Simulation summary

According to PBEsol, monoclinic W<sub>3</sub>GeSi<sub>5</sub> [Cm, No. 8] (+2.4% biaxial strain in the (001) plane) has a longest distance from Si to its first shell of neighbours of 2.726 Å and a strain normal to the (001) plane of -1.128 %.
According to PBE, orthorhombic TiHf<sub>2</sub>SiO<sub>8</sub> [Cmm2, No. 35] has a longest distance from Si to its first shell of neighbours of 1.911 Å.
At the PBEsol level, NbSi3C2Ge2 [P3m1] (at 4 GPa) (remark: doubtful: the result may have an error that comes from the set-up or the analysis) shows a longest distance from Si to its first shell of neighbours of 2.575 Å.
According to r2SCAN, monoclinic Ni<sub>2</sub>Pd<sub>2</sub>SiGe<sub>3</sub> [Pm, No. 6] (+3% uniaxial strain along [100]) has a longest distance from Si to its first shell of neighbours of 2.734 Å and a mean transverse strain of -1.157 %.